compound & case & functional & remark & result \\
\hline
indium zinc oxide (amorphous, 1 In per 2 Zn) & Zn atom (bonded to 5 O; to 4 O without the defect; 2.74 Å from the defect) at interstitial H (charge -1; as a hydroxyl; nearest metals Zn at 2.3 Å, Zn at 2.6 Å, Zn at 2.6 Å, Zn at 2.6 Å and Zn at 2.7 Å) & LAK on r2SCAN geometries & such values missed their lab check; a learned potential made the glass; it may ionize in a larger cell; metals trap two of the electrons, and in HSE06 such forms are almost never as stable as charge +1 & quadrupole coupling C_Q of ⁶⁷Zn 21.0 MHz \\
gaseous ZrCl3(OPh) & name: trichloro(phenoxo)zirconium & r2SCAN-D4//ωB97X-D3(BJ) & not checked against measurements & vertical ionization energy 8.76 eV; adiabatic ionization energy 8.34 eV; vertical electron affinity 0.61 eV; adiabatic electron affinity 1.28 eV; anion vertical detachment energy 2.08 eV \\
the Σ9 (111)/(-1-15)[1-10] asymmetric tilt grain boundary in bcc Ta & - & r2SCAN & may depend on the cell's size & radius of the largest interstitial hole, to the nearest nucleus 2.23 Å \\
one In atom on free-standing pristine monolayer 1H-TaS2 & - & RPBE on rev-vdW-DF2 geometries & not checked against measurements & barrier to pass through the sheet from where it lands 5.55 eV \\